We ran optB88-vdW on palladium diselenide (PdSe2) (space group P63/mmc, hexagonal) (remark: doubtful: it includes the strain energy of another functional's geometry) and found that its energy relative to the octahedral (1T) structure is 257.6 meV/atom.

We ran HSE06 hybrid DFT on vanadium(IV) telluride (VTe2) (space group Pa-3, cubic) (remark: doubtful: it includes the strain energy of another functional's geometry) and found that its energy relative to the octahedral (1T) structure is -260.8 meV/atom.